First-principles data

## monoclinic MgCdZn<sub>4</sub>O<sub>6</sub> [Cm]
DFT-HSE06 results
mean distance from the O site to its 4 nearest neighbours: 2.022 Å